Simulation summary

## CdSn$_{4}$Se$_{5}$ (space group I4/m, No. 87)
vdW-DF3-opt1 results
volume: 26.0 Å³ per atom

## Sc3PtGa5 (space group P-62m)
r2SCAN results
phonon-limited resistivity at 300 K: 28.0 μΩ cm

## CrAu5 (space group Cmmm), -0.75% biaxial strain in the (001) plane
HSEsol results
magnetic moment: 0.00 μB per atom

## Mg$_{2}$Si (space group Fm$\bar{3}$m, No. 225), +2% biaxial strain in the (001) plane, other dimensions held
HSE06 results
mean distance to the nearest neighbour: 2.777 Å
shortest distance from Mg to its first shell of neighbours: 2.777 Å
longest distance from Mg to its first shell of neighbours: 2.777 Å

## Al3P2As (space group Imm2)
GFN1-xTB (tight binding) results
shear modulus (Hill average): 35.41 GPa
Young's modulus (Hill average): 90.81 GPa
Poisson's ratio (Hill average): 0.282
Vickers hardness (empirical estimate): 5.347 GPa
longitudinal speed of sound in a polycrystal: 6.439 km/s
transverse speed of sound in a polycrystal: 3.547 km/s

## BSeF (space group R3m)
LDA results
remark: doubtful: it includes the strain energy of another functional's geometry
formation energy: -1.39 eV per atom

## CoSb$_{3}$ (space group Im$\bar{3}$, No. 204), at 1.5 GPa
PET-MAD-S 1.6 (machine-learned potential) results
mean lattice thermal conductivity at 300 K: 12.44 W/(m K)
mean lattice thermal conductivity at 300 K with a single isotope of each element: 12.56 W/(m K)
measured: CoSb3 (Im-3) at ambient pressure: thermal conductivity 10.3 W/(m K) (300 K, approximate)

## ZnSnN$_{2}$ (space group R$\bar{3}$m, No. 166)
LDA results
volume: 11.0 Å³ per atom

## SnPbGe$_{3}$Si$_{3}$ (space group Pm, No. 6)
SevenNet-0 (machine-learned potential) results
transverse speed of sound in a polycrystal: 1.706 km/s
elastic Debye temperature: 193.3 K

## CdHgZn$_{4}$S$_{4}$Se$_{2}$ (space group Cm, No. 8)
HSE06 results
highest zone-centre vibration of the computed cell: 307.7 cm⁻¹
energy of mixing from HgZn2S2Se and CdZn2S2Se in the Imm2 structure: -0.277 meV/atom

## Hf$_{4}$GaGeC$_{2}$ (space group P$\bar{6}$m2, No. 187)
MS0 results
density of states within about 0.2 eV of the Fermi level: 0.322 states/eV per atom

## Y6Co4NiPd (space group I4/mmm)
mBEEF results
density of states within about 0.4 eV of the Fermi level: 0.498 states/eV per atom
spin polarisation near the Fermi level: 11.45 %
largest spin moment on one atom: 1.446 μB

## InAl$_{2}$P$_{3}$ (space group I$\bar{4}$m2, No. 119), at 4 GPa
DD-RSH-CAM results
theoretical smallest direct gap: 2.550 eV

## Sc$_{6}$Al$_{2}$NO (space group Fm$\bar{3}$m, No. 225)
SevenNet-0 (machine-learned potential) results
lowest optical phonon at the zone centre (negative if imaginary): -123.0 cm⁻¹

## Ga$_{2}$AlP$_{3}$ (space group C222, No. 21)
PET-MAD-S 1.6+D3(BJ) (machine-learned potential) results
volume: 20.0 Å³ per atom

## NbPt (space group P4/nmm)
HSE06 results
elastic Debye temperature: 261.9 K

## AgCdGaSe$_{3}$ (space group Cm, No. 8)
r2SCAN results
lattice constant a: 13.92 Å
lattice constant b: 4.111 Å
lattice constant c: 6.120 Å
density: 5.556 g/cm³
mean distance to the nearest neighbour: 2.481 Å
mean distance from Ag to its 4 nearest neighbours: 2.644 Å

## SiC (space group I2$_{1}$2$_{1}$2$_{1}$, No. 24), +0.5% biaxial strain in the (001) plane
HSE06 results
theoretical smallest direct gap: 0.166 eV
measured: unstrained SiC (3C, F-43m): smallest direct gap 6.0 eV (298 K)

## YRu$_{2}$Si$_{2}$ (space group Fmmm, No. 69)
HISS results
density of states within about 0.4 eV of the Fermi level: 0.319 states/eV per atom

## MgCd2Te3 (space group Cmc21)
PBEsol results
remark: without LO-TO splitting
highest zone-center phonon: 246 cm⁻¹

## Li$_{4}$CuNBrCl (space group Imm2, No. 44)
HSE06 results
volume: 16.4 Å³ per atom

## Cd$_{4}$AsP$_{7}$ (space group P2, No. 3)
r2SCAN results
formation energy: -0.17 eV per atom

## In$_{4}$P$_{3}$As (space group P3m1, No. 156), +0.8% uniaxial strain along [0001]
PBEsol results
volume: 26.2 Å³ per atom

## Y$_{3}$PdZn$_{2}$ (space group P4/mmm, No. 123)
HISS results
volume: 22.6 Å³ per atom

## Ca$_{3}$AlN$_{3}$ (space group P4/mmm, No. 123)
PET-MAD-S 1.6 (machine-learned potential) results
remark: without LO-TO splitting
highest zone-center phonon: 930 cm⁻¹

## Y$_{4}$Au$_{3}$Li (space group P4/mmm, No. 123)
LDA results
density of states within about 0.2 eV of the Fermi level: 0.691 states/eV per atom

## Zn$_{3}$Cu (space group Pmmm, No. 47)
r2SCAN results
remark: without LO-TO splitting
highest zone-center phonon: 207 cm⁻¹

## Ba$_{2}$Ag$_{2}$SeTeF$_{2}$ (space group P4mm, No. 99), -1.5% biaxial strain in the (100) plane
PBEsol results
lowest optical phonon at the zone centre (negative if imaginary): 43.90 cm⁻¹

## BaMgCu$_{2}$ (space group R$\bar{3}$m, No. 166)
r2SCAN results
theoretical band gap: 0.00 eV

## Au3Sn2In (space group P-6m2)
MS-PBEl results
remark: doubtful: it relaxed to a cell whose proportions differ from the given one's by over 8%
volume: 22.9 Å³ per atom

## Pb$_{3}$SnS$_{4}$ (space group R$\bar{3}$m, No. 166), +2.4% biaxial strain in the (0001) plane
r2SCAN results
energy relative to the unstrained cell: 7.594 meV/atom
mean in-plane stress, positive in tension: 1.906 GPa

## ScIn$_{2}$AlN$_{4}$ (space group Cmmm, No. 65)
MACE-MPA-0 (machine-learned potential) results
volume: 11.5 Å³ per atom